At the r2SCAN + spin-orbit coupling level, AgMnO2 [C2/m] shows an orbital moments (spins along [1 −0.11 0.52], Mn) of -0.019 μB and an orbital moments (spins along [−0.35 1 0.77], Mn) of -0.002 μB.
According to GW (G0W0 from r2SCAN), CuYSrTe₂S [Cmcm] has a computed band gap of 1.63 eV.
According to DFT (r2SCAN), CuRb<sub>3</sub>F<sub>7</sub> [#127] has a spin polarisation of current of -92 %.
At the DFT (r2SCAN) level, InAu<sub>6</sub>Ba<sub>2</sub>Si [#166] shows a quadrupole coupling size (Au) of 253 MHz and a highest NQR line (Au) of 127 MHz.
At the HSE06 + spin-orbit coupling level, holes in TlAlMo2O8 [P-3m1] shows a highest power factor over relaxation time (300 K) of 15 ×10¹⁰ W/(m K² s) and a highest power factor over relaxation time (600 K) of 21 ×10¹⁰ W/(m K² s).
According to r2SCAN with HSE06 band edges, a F<sub>O</sub> center in NbLiO<sub>2</sub> [#194] (growth conditions most conducive to defect formation) (remark: further charges may be stable) has a formation energy with Fermi level at valence band top (charge +1) of 0.85 eV.
At the DFT (r2SCAN) level, AuPd<sub>3</sub>YB [#191] shows a quadrupole coupling size (Au) of 324 MHz and a highest NQR line (Au) of 162 MHz.
At the r2SCAN with HSE06 band edges level, a C<sub>O</sub> center in ScLi<sub>2</sub>IO<sub>6</sub> [#146] (Wyckoff position 9b (0.01, 0.38, 0.45), chemical potentials fixed by the host's decomposition products) (remark: further charges may be stable) shows a formation energy with Fermi level at valence band top (charge +4) of 0.05 eV and a formation energy with Fermi level at valence band top (charge +3) of 1.68 eV.